Task: estimate the HSE06 result for AgCuLa2Mg2P4 in Cm.
Answer: computed smallest direct gap 1.127 eV